Computed values

Al4CuNiRu2 (space group Cm, No. 8), substitutional platinum on the nickel site, 1 in 4 | r2SCAN+rVV10 (remark: doubtful: it includes the strain energy of another functional's geometry) | ΔE_sub -0.83 eV
Ga4PtRu3 (space group R-3m, No. 166), substitutional silicon on the gallium site (14-fold site), 1 in 16 | r2SCAN | ΔE_sub -0.53 eV
ZrCo2Si2 (space group I4/mmm, No. 139), substitutional manganese on the zirconium site, 1 in 5 | SevenNet-0 (machine-learned potential) | ΔE_sub 2.53 eV
A15 PdV3, substitutional tungsten on the palladium site, 1 in 8 | PBEsol | ΔE_sub 0.15 eV
Cd4Mg2Se5Te (space group P1, No. 1), substitutional iodine on the selenium site (site 5 of 5), 1 in 20 | MACE-MPA-0 (machine-learned potential) | ΔE_sub 0.75 eV
Zn3HgCd3Te7 (space group R3m, No. 160), substitutional aluminum on the zinc site (site 1 of 3), 1 in 9 | LDA (remark: doubtful: it includes the strain energy of another functional's geometry) | ΔE_sub 0.47 eV
Ni2Ir3La (space group P6/mmm, No. 191), substitutional palladium on the nickel site, 1 in 12 | HSE06 (remark: doubtful: it includes the strain energy of another functional's geometry) | ΔE_sub 0.00 eV
Ti3WC4 (space group I4/mmm, No. 139), substitutional rhenium on the tungsten site, 1 in 4 | LDA (remark: doubtful: it includes the strain energy of another functional's geometry) | ΔE_sub 0.95 eV